Ga2SnTe (space group I-42d, no. 122) / r²SCAN+rVV10 / ρ: 5.43 g/cm^3 / formation energy with respect to competing phases: 41 meV/atom / cohesive energy Ec: 3.18 eV/atom
BaNbO3 (space group P23, no. 195) / DFT-r2SCAN / avg. imaginary dielectric constant from band-to-band transitions (800–2500 nm): 3.4 / mean absorption cross section per unit volume of a small sphere in water at wavelengths from 700 to 1350 nm: 6.3 μm² per μm³ / mean absorption cross section per unit volume of a small sphere in water at wavelengths from 400 to 700 nm: 6.4 μm² per μm³
YTaRu3OsSn2 (space group R3m, no. 160) / DFT-r2SCAN / ρ: 12.35 g/cm^3 / cohesive energy Ec: 6.10 eV/atom / electronic DOS g(EF): 0.022 per eV per atom
CsPt10As3 (space group Amm2, no. 38) / DFT-r2SCAN / 300 K resistivity of 8-nm-wide square nanowires calculated with the r²SCAN functional: 45.8 uOhm cm
In4SCl3 (space group Pm-3m, no. 221) / r²SCAN+rVV10 / average volume per atom: 28.3 Å3/atom
ordered Bi2Te1.5S1.5 (space group R3m, no. 160) / Boltzmann equation in r²SCAN+rVV10 / r2SCAN BTE coherent share of κ_lat at 300 K: 12.22 % / average frequency-normalised phonon linewidth at 300 K (Boltzmann transport, r2SCAN): 4.32 % / average lattice thermal conductivity at 300 K from the Boltzmann transport equation with r2SCAN: 1.60 W/(m K)
Al2SeO6 (space group P42/mnm, no. 136), temperature: 300 / DFT-r2SCAN / c-axis lattice thermal conductivity at 300 K from the Boltzmann transport equation with r2SCAN: 42.50 W/(m K)
Na2Zn2SiS5 (space group P21, no. 4) / DFT-r2SCAN / clamped-ion dielectric permittivity ε(∞): 4.35 / frequency of the lowest Γ-point optical mode: 54 cm⁻¹ / highest zone-centre vibrational frequency including the LO shift: 564 cm⁻¹
HfTiCuGa2Al3 (space group Pmm2, no. 25), spin-orbit: if heavy / Ziman's formula (on r²SCAN's electron-phonon coupling, with PBEsol's spin-orbit correction) / phonon-limited TCR at 300 K (r2SCAN, including any SOC correction): 0.385 % per K
Ta3AlC2 (space group R3m, no. 160) / DFT-r2SCAN / magnetic moment: 0.00 Bohr magnetons per atom
Be3Hf2O7 (space group P-421m, no. 113) / DFT-HSE06 / calculated smallest direct band-gap energy Eg,dir: 5.60 eV
MgCd2As2 (space group Ibca) / DFT-r2SCAN / formation enthalpy: -0.37 eV/atom